First-principles data

[r2SCAN meta-GGA] Cs2Se5 [P212121, No. 19]: ε_elec from r2SCAN = 5.19